Calculated properties

r2SCAN+rVV10 run on a free-standing (100) film of 8 cation layers cut from rock salt (Fm-3m) MgO, in-plane lattice relaxed, with areas as cut, bare (remark: not checked against measurements) finished: mean bond length of surface oxygen with 5 cation neighbours = 2.08 Å, average Bader charge on surface O atoms bonded to 5 cations = -1.67 e